Computed values

[r2SCAN] PtNi3O6 (No. 146), Pd-on-Ni substitution (site 3 of 3), 1/12 substitution: unit-cell edge length a = 5.012 angstrom, lattice parameter c = 13.58 angstrom, average distance from the dopant site to its 6 nearest neighbors = 2.032 angstrom, volumetric strain based on volume per atom = 1.501 %
[PBEsol] Sr4Fe3IrSi4 (No. 115), neutral Fe vacancy (site 3 of 3), supercell size: 24 atoms: D(E) averaged from about 0.4 eV below to about 0.4 eV above EF = 0.821 states/eV per atom